{"compound": "Ba6IrO2", "space_group": "C2/m", "system": "(010) surface, 6.5 Å film", "method": "r2SCAN meta-GGA", "surface energy [J/m^2]": 0.4}
{"compound": "Sr2AgZn(110) slab", "space_group": "P4/mmm, tetragonal", "system": "10.9 Å thick", "method": "DFT (PBEsol)", "surface energy [J/m^2]": 0.6}
{"compound": "Na2PtS2", "space_group": "Immm", "system": "(010) surface, 9.9 Å film", "method": "PET-OMat-S+D3(BJ) (machine-learned potential)", "surface energy [J/m^2]": 0.8}
{"compound": "Ag2F5", "space_group": "C2/c", "system": "(110) surface, 9.6 Å film", "method": "rev-vdW-DF2", "remark": "doubtful: it includes the strain energy of another functional's geometry", "surface energy [J/m^2]": 0.4}
{"compound": "Ir2Pd3(10-11) slab", "space_group": "R-3m, rhombohedral", "system": "4.7 Å thick", "method": "DFT (PBEsol)", "surface energy [J/m^2]": 2.3}
{"compound": "Rb3AuSn4", "space_group": "Pmmn", "system": "(100) surface, 17.7 Å film", "method": "DFT-LDA", "remark": "doubtful: it includes the strain energy of another functional's geometry", "surface energy [J/m^2]": 0.3}
{"compound": "PtAg(10-11) slab", "space_group": "R-3m, rhombohedral", "system": "9.6 Å thick", "method": "r2SCAN meta-GGA", "surface energy [J/m^2]": 1.4}
{"compound": "ZrAu2Al2(100) slab", "space_group": "P4/nmm, tetragonal", "system": "6.1 Å thick", "method": "r2SCAN meta-GGA", "surface energy [J/m^2]": 1.5}
{"compound": "Ta4SnC2As(11-20) slab", "space_group": "P-6m2, hexagonal", "system": "8.1 Å thick", "method": "DFT (PBEsol)", "surface energy [J/m^2]": 2.5}
{"compound": "KTlI2(11-20) slab", "space_group": "R-3m, rhombohedral", "system": "12.3 Å thick", "method": "r2SCAN+SOC", "remark": "doubtful: it includes the strain energy of another functional's geometry", "surface energy [J/m^2]": 0.2}
{"compound": "RuPdGa2(110) slab", "space_group": "P4/mmm, tetragonal", "system": "4.3 Å thick", "method": "HSEsol", "remark": "doubtful: it includes the strain energy of another functional's geometry", "surface energy [J/m^2]": 1.9}
{"compound": "Li2BaGeO4(100) slab", "space_group": "I-42m, tetragonal", "system": "8.1 Å thick", "method": "r2SCAN meta-GGA", "surface energy [J/m^2]": 0.9}
{"compound": "IrB3", "space_group": "P-6m2", "system": "(11-20) surface, 8.7 Å film", "method": "r2SCAN+D3(BJ)+SOC", "surface energy [J/m^2]": 2.4}
{"compound": "AlSiCN(11-20) slab", "space_group": "P3m1, trigonal", "system": "6.2 Å thick", "method": "DFT (PBEsol)", "surface energy [J/m^2]": 2.6}
{"compound": "IrPdSi2", "space_group": "Pmc21", "system": "(010) surface, 12.1 Å film", "method": "HSE06 hybrid DFT", "remark": "doubtful: it includes the strain energy of another functional's geometry", "surface energy [J/m^2]": 1.9}
{"compound": "MnNi2Al3(110) slab", "space_group": "P4/mmm, tetragonal", "system": "7.9 Å thick", "method": "DFT-LDA", "remark": "doubtful: it includes the strain energy of another functional's geometry", "surface energy [J/m^2]": 2.1}